Computed values

CrNbO4 (space group C2/m)
functional: r2SCAN+U
average on-site IFC (Cr): 365 N/m
average on-site IFC (Nb): 567 N/m
average on-site IFC (O): 247 N/m

Cl3O8Rb3S2Sn2 (space group C2/m, no. 12)
functional: DFT (r2SCAN)
average on-site IFC (Rb): 31 N/m
average on-site IFC (Sn): 121 N/m
average on-site IFC (S): 1214 N/m
average on-site IFC (Cl): 41 N/m
average on-site IFC (O): 347 N/m

BDyPt3 (space group P4mm, no. 99)
functional: DFT (r2SCAN)
average on-site IFC (Dy): 97 N/m
average on-site IFC (Pt): 190 N/m
average on-site IFC (B): 153 N/m

AuLaO2 (space group Immm, no. 71)
functional: DFT (r2SCAN)
average on-site IFC (La): 185 N/m
average on-site IFC (Au): 197 N/m
average on-site IFC (O): 164 N/m